Calculated properties

At the r2SCAN level, Hf1 O4 Rb4 in P-1 (temperature: 300) shows a largest eigenvalue of κ_lat (r2SCAN, phonon BTE, T = 300 K) of 0.97 W/m·K, an isotope-pure κ_ph at T = 300 K, averaged over directions (BTE, r2SCAN) of 0.84 W/m·K, a four-phonon contribution to the total scattering rate of heat-carrying phonons at 300 K (BTE, r2SCAN) of 16.9 %, a phonon mean free path at which the normalized cumulative κ_L reaches 0.5 (BTE with r2SCAN, T = 300 K) of 11.1 nm, a lattice thermal conductivity κ_a at 300 K from r2SCAN BTE calculations of 0.88 W/m·K and a lattice contribution to the thermal conductivity along b at 300 K (Boltzmann transport, r2SCAN meta-GGA) of 0.78 W/m·K. According to r2SCAN, Ba1 Cu2 Ge1 Se4 in P3_121 has a largest eigenvalue of κ_lat (r2SCAN, phonon BTE, T = 300 K) of 1.43 W/m·K. According to r2SCAN+rVV10, GeSe2 (germanium diselenide) in Fdd2 has a largest eigenvalue of κ_lat (r2SCAN, phonon BTE, T = 300 K) of 0.59 W/m·K. According to r2SCAN, B2 Ba1 S4 in Cc has a largest eigenvalue of κ_lat (r2SCAN, phonon BTE, T = 300 K) of 2.64 W/m·K. At the r2SCAN level, SrZn2O3 in Cmc21 (temperature: 300) shows a largest eigenvalue of κ_lat (r2SCAN, phonon BTE, T = 300 K) of 5.21 W/m·K, an isotope-pure κ_ph at T = 300 K, averaged over directions (BTE, r2SCAN) of 4.46 W/m·K, a four-phonon contribution to the total scattering rate of heat-carrying phonons at 300 K (BTE, r2SCAN) of 7.5 %, a phonon mean free path at which the normalized cumulative κ_L reaches 0.5 (BTE with r2SCAN, T = 300 K) of 13.9 nm, a lattice thermal conductivity κ_a at 300 K from r2SCAN BTE calculations of 3.48 W/m·K and a lattice contribution to the thermal conductivity along b at 300 K (Boltzmann transport, r2SCAN meta-GGA) of 4.53 W/m·K. According to r2SCAN, Ba4 F6 O1 in P4_2/nmc has a largest eigenvalue of κ_lat (r2SCAN, phonon BTE, T = 300 K) of 4.31 W/m·K. At the r2SCAN+rVV10 level, Au1 Ga1 S1 Te1 in Cc shows a largest eigenvalue of κ_lat (r2SCAN, phonon BTE, T = 300 K) of 1.12 W/m·K. At the r2SCAN level, Al1 P1 S1 Zn1 in R3m shows a largest eigenvalue of κ_lat (r2SCAN, phonon BTE, T = 300 K) of 22.69 W/m·K. According to r2SCAN+rVV10, As3 Sb1 Sn2 Zn2 in C2 has a largest eigenvalue of κ_lat (r2SCAN, phonon BTE, T = 300 K) of 13.47 W/m·K and a gain in phonon thermal conductivity at 300 K on removing isotope scattering (r2SCAN with a dispersion correction) of 2.32 %. At the r2SCAN level, chalcopyrite zinc silicon arsenide shows a largest eigenvalue of κ_lat (r2SCAN, phonon BTE, T = 300 K) of 22.65 W/m·K. At the r2SCAN+rVV10 level, Ga5 P3 Se3 in Pmm2 shows a largest eigenvalue of κ_lat (r2SCAN, phonon BTE, T = 300 K) of 17.55 W/m·K. According to r2SCAN, stannite CuZn2GaSe4 in I-42m has a largest eigenvalue of κ_lat (r2SCAN, phonon BTE, T = 300 K) of 9.93 W/m·K and an increase in κ_L from natural abundance to isotopically pure at 300 K in r2SCAN of 1.7 %.